First-principles data

AlWO4 (Cmmm) by RPA@r2SCAN -> formation energy -2.61 eV per atom
orthorhombic AlWSeS₃ (Amm2, No. 38) by r2SCAN meta-GGA -> mean distance from Se to its 3 nearest neighbours 2.488 Å